Calculated properties

Calculations on the reaction EtOH → OEt* + H* (by O-H scission, with the H going to the surface's N; EtOH = ethanol) on bare cubic-phase TaN(100) with a distortion (1.54 nm² of surface per supercell) with r2SCAN+rVV10 (remark: a structure isn't fully relaxed; the ideal slab's distortion is peculiar to this cell) yield a d_TS(H–N) of the bond formed in the reaction of 1.34 Å, a d_TS(O–H) of the bond cleaved in the reaction of 1.21 Å and a lower limit of the transition-state imaginary frequency of 1281 cm-1.

Calculations on the reaction Si(NCO)4 → Si(NCO)3* + NCO* at a full inhibitor layer of aniline (bound by aniline → C6H6N* + ½ H2; 5.4 per nm²) on bare Cu(111) (1.48 nm² cell, gas at 10 Pa) with transition-state theory on r2SCAN+rVV10 (remark: not checked against measurements; a surface atom is drawn up, over an unknown barrier; from a constrained structure, not a true saddle; its electronic state is in doubt; the final products' energy is unknown; with estimated vibrations) yield a log10(r_net / s⁻¹) per site at 150 °C, competing reactions neglected of -38.6, a log10(r_net / s⁻¹) per site at 250 °C, competing reactions neglected of -31.6 and a log10(r_net / s⁻¹) per site at 350 °C, competing reactions neglected of -26.9.

Calculations on AsH3 adsorbed on Ge(100) (2×1) reconstructed surface with every dimer atom capped by one H (1.28 nm² of surface per supercell) with HSE06-D3(BJ)//r2SCAN+rVV10 (remark: not checked against measurements) yield an E_ads of the molecule (negative = bound) of -0.36 eV.

With r2SCAN+rVV10, we obtain for the reaction HfCp(NMe2)3 → Hf(C5H5)(NMe2)2* + NMe2* (HfCp(NMe2)3 = (cyclopentadienyl)tris(dimethylamido)hafnium) at a full inhibitor layer of (dimethylamino)trimethylsilane (bound by SiMe3(NMe2) → SiC5H14N* + ½ H2; 1.9 per nm²) on clean Ru(0001) (1.57 nm² of surface per supercell) (remark: not checked against measurements; from a constrained structure, not a true saddle; the inhibitors move aside, over an unknown barrier) an activation barrier relative to the adsorbed state of 2.27 eV.

Calculations on the reaction O-H* + Y(MeCp)3 → O-Y(MeCp)2* + MeCpH (Y(MeCp)3 = tris(methylcyclopentadienyl)yttrium) at a full inhibitor layer of (dimethylamino)trimethylsilane (bound by SiMe3(NMe2) + H* → SiC3H9* + C2H7N; 2.5 per nm²) on amorphous HfO2 with 6.7×10¹⁴ OH/cm² (1.19 nm² of surface per supercell) with r2SCAN+rVV10 (remark: not checked against measurements; a surface atom is drawn up, over an unknown barrier; one patch of a glass that a learned potential made) yield an energy change of reaction from isolated reactants to adsorbed products of 1.07 eV and a reaction energy to the fully separated products, referenced to the separated reactants of 1.77 eV.

With transition-state theory on rev-vdW-DF2//r2SCAN+rVV10, we obtain for the reaction Si-H* + Hf(NEtMe)4 → Si-NEtMe* + HfH(NEtMe)3 (Hf(NEtMe)4 = tetrakis(ethylmethylamido)hafnium) on H-terminated Si(110) (one H per top-layer Si atom) (1.25 nm² supercell, gas pressure 10 Pa) (remark: this method missed its lab check on sticking probabilities; crowded by its periodic images; from a constrained structure, not a true saddle; with estimated vibrations) a log10 of the first-order rate constant for reaction of the adsorbed species, in s⁻¹, at 250 °C of -1.8.

Calculations on the reaction C2H5S* → C2H5* + S* at a full inhibitor layer of ethanethiol (bound by EtSH → C2H5S* + ½ H2; 5.9 per nm²) on clean Mo(110) (1.54 nm² of surface per supercell) with transition-state theory on rev-vdW-DF2//r2SCAN+rVV10 (remark: r2SCAN+rVV10 missed its lab check on layers' densities and losses; the products may lie far above their lowest places; with estimated vibrations) yield a log10 k_r (reverse reaction, k_r in s⁻¹) at 250 °C of 8.9.

With rev-vdW-DF2//r2SCAN+rVV10, we obtain for the reaction O-H* + Ru(tmm)(CO)3 → O-Ru(CO)3(tmm·H)* (Ru(tmm)(CO)3 = tricarbonyl(trimethylenemethane)ruthenium) at a full inhibitor layer of phenylphosphonic acid (bound by PhPO3H2 + OH* → PC6H6O3* + H2O; 3.4 per nm²) on amorphous SiO2 with 4.1 OH per nm² (1.45 nm² cell) (remark: not checked against measurements; a surface atom is drawn up, over an unknown barrier; from a constrained structure, not a true saddle; one patch of a glass that a learned potential made; the slab has a lower form) a transition-state energy relative to the separated reactants of 4.65 eV, an activation barrier relative to the adsorbed state of 5.15 eV and an increase in TS energy caused by the inhibitor, relative to the uninhibited surface, each at its best site of 4.41 eV.

With rev-vdW-DF2//r2SCAN+rVV10, we obtain for bis(ethylcyclopentadienyl)ruthenium adsorbed on a full inhibitor layer of butanoic acid (bound by nPrCOOH → C4H7O2* + ½ H2; 5.6 per nm²) on bare TiN(100) (1.78 nm² cell) (remark: not checked against measurements) an E_ads of the molecule (negative = bound) of -0.52 eV.

Calculations on the reaction C4H11Si* → C4H9* + H2Si* at a full inhibitor layer of butylsilane (bound by SiH3(nBu) → SiC4H11* + ½ H2; 4.7 per nm²) on clean W(110) (1.48 nm² of surface per supercell) with r2SCAN+rVV10 (remark: this method missed its lab check on layers' densities and losses; a higher saddle may lie on the way) yield an activation energy of 2.19 eV.

With rev-vdW-DF2//r2SCAN+rVV10, we obtain for the reaction O-H* + RuO4 → O-RuO3(OH)* on GaN(0001), with OH on three in four of the top Ga atoms and H2O on the rest (1.05 nm² cell) (remark: r2SCAN+rVV10 missed its lab check on barriers; a higher saddle may lie on the way; a lower path may exist; other bonds change too; the polar slab has an unscreened field; the slab has a lower form) an activation barrier relative to the adsorbed state of 0.98 eV and a transition-state energy relative to the separated reactants of 0.66 eV.

With transition-state theory on optB88-vdW//r2SCAN+rVV10 (no better than guessing on published processes), we obtain for the initial uptake of MoO2Cl2 with no inhibitor on bare molybdenum (110) vs. F-terminated amorphous HfO2 (6.7 F per nm²) (precursor gas at 10 Pa) (remark: r2SCAN+rVV10 missed its lab check on sticking probabilities; first steps on ideal surfaces, not a film's selectivity; one patch of a glass that a learned potential made; the limits are for a further step that takes 1 s or no time; the slab has a lower form; this approach missed its lab check on selectivity; uptake on Mo(110) may be too high) a lower bound on log10[r(Mo(110))/r(fluorinated HfO2)] at 250 °C of 0.0, a lower bound on log10[r(Mo(110))/r(fluorinated HfO2)] at 400 °C of 0.4, a lower bound on log10[r(Mo(110))/r(fluorinated HfO2)] at 550 °C of 1.0, an upper limit of log10[r(Mo(110))/r(F-terminated HfO2)] at 250 °C of 1.1, an upper limit of log10[r(Mo(110))/r(F-terminated HfO2)] at 400 °C of 4.6 and an upper limit of log10[r(Mo(110))/r(F-terminated HfO2)] at 550 °C of 6.9.

Calculations on the reaction Ru(PhEt)(Et-chd) → Ru(PhEt)* + Et-chd (with further changes of bonds; Ru(PhEt)(Et-chd) = (1-ethyl-1,4-cyclohexadiene)(ethylbenzene)ruthenium) on 4H-SiC(0001) surface with one OH group bonded to each topmost Si (0.98 nm² of surface per supercell) with optB88-vdW//r2SCAN+rVV10 (remark: not checked against measurements; on the hexagonally stacked one of this polytype's two terraces; other bonds change too) yield a reaction energy to the fully separated products, referenced to the separated reactants of 1.59 eV.

Calculations on the reaction O-H* + MoO2Cl2 → O-MoO2Cl* + HCl at a full inhibitor layer of (dimethylamino)trimethylsilane (bound by SiMe3(NMe2) + H* → SiC3H9* + C2H7N; 3.3 per nm²), less one molecule per cell, on Si0.5Ge0.5(100):OH,H with OH on Si and H on Ge in each dimer, alternating sides along the row (1.22 nm² supercell, gas pressure 10 Pa) with transition-state theory on optB88-vdW//r2SCAN+rVV10 (remark: not checked against measurements; one random arrangement of the alloy; with estimated vibrations) yield a log10(r_net / s⁻¹) per site at 250 °C, competing reactions neglected of 1.6, a log10(r_net / s⁻¹) per site at 400 °C, competing reactions neglected of 1.0 and a log10(r_net / s⁻¹) per site at 550 °C, competing reactions neglected of 0.7.

Calculations on the reaction [C6H6N]* + HfCl4 → Cl* + [C6H6N]HfCl3 at a full inhibitor layer of aniline (bound by aniline → C6H6N* + H*; 2.7 per nm²) on bare a-Al2O3 (1.11 nm² of surface per supercell) with HSE06-D3(BJ)//r2SCAN+rVV10 (remark: not checked against measurements; one patch of a glass that a learned potential made) yield a reaction energy to the fully separated products, referenced to the separated reactants of 0.37 eV.

Calculations on the reaction Hf(NMe2)4 → C8H23HfN4* + H* (by C-H scission; Hf(NMe2)4 = tetrakis(dimethylamido)hafnium) at a full inhibitor layer of aniline (bound by aniline → aniline*; 1.3 per nm²) on clean Ir(111) (1.59 nm² of surface per supercell) with rev-vdW-DF2//r2SCAN+rVV10 (remark: not checked against measurements; an unconfirmed saddle) yield a transition-state energy relative to the separated reactants of -0.35 eV, an activation barrier relative to the adsorbed state of 0.73 eV and an increase in TS energy caused by the inhibitor, relative to the uninhibited surface, each at its best site of 2.23 eV.